DFT results

crystal, symmetry, functional, result, experiment
scheelite-type CaWO4, -, DFT (r2SCAN), ∂E_g/∂p -7.9 meV/GPa; theoretical bandgap volume deformation potential α_V 0.66 eV; theoretical volume deformation potential of the minimum direct band gap 0.66 eV; modulus of hydrostatic compression 84.3 GPa, "pressure slope of the gap -2.1 meV/GPa (scheelite, direct gap), bulk modulus 78 GPa"
tetragonal Li2AgAsS4, "I-42m, #121", r²SCAN+SOC, spin-orbit-induced spin splitting in the valence band 15 meV; spin splitting of the conduction band 0.00 meV, -